| formula | space group | case | functional | remark | shortest Ni-Al distance (among the unstrained crystal's neighbours, at the highest stress) [Å] | longest Ni-Al distance (among the unstrained crystal's neighbours, at the highest stress) [Å] | shortest Ni-Ni distance (among the unstrained crystal's neighbours, at the highest stress) [Å] | longest Ni-Ni distance (among the unstrained crystal's neighbours, at the highest stress) [Å] | shortest Al-Al distance (among the unstrained crystal's neighbours, at the highest stress) [Å] | longest Al-Al distance (among the unstrained crystal's neighbours, at the highest stress) [Å] |
|---|---|---|---|---|---|---|---|---|---|---|
| NiAl | Pm-3m | under a constant hydrostatic pressure of 4 GPa, in tension along [111], other stresses relaxed, stress and strain counted from the hydrostatic state | r²SCAN | past the first instability in r2SCAN | 2.43 | 3.07 | 3.01 | 3.01 | 3.01 | 3.01 |